DFT results

TiC(100) (clean surface), RuO4 adsorbed, cell footprint 1.21 nm² by transition-state theory on rev-vdW-DF2//r2SCAN+rVV10 (remark: not checked against measurements; a structure isn't fully relaxed) → Arrhenius activation energy of molecular desorption (250 °C) 3.84 eV, log10 of the rate constant of molecular desorption in s⁻¹ (150 °C) -27.3, log10 of the rate constant of molecular desorption in s⁻¹ (250 °C) -18.5, log10 of the rate constant of molecular desorption in s⁻¹ (350 °C) -12.6, log10 of the rate constant of molecular desorption in s⁻¹ (450 °C) -8.3